Calculations on the (110) surface plane of VCrMnSi (F-43m) (6.0 Å thick) with PBEsol (remark: doubtful) yield a density of states within about 0.2 eV of the Fermi energy of 0.876 states/eV per atom, a spin polarization near EF of 6.30 % and a largest local magnetic moment (spin contribution) of 1.992 μB.